Simulation summary

cubic Sc7O8 in Fm-3m, #225 by DFT-r2SCAN => ΔHf -3.35 eV atom⁻¹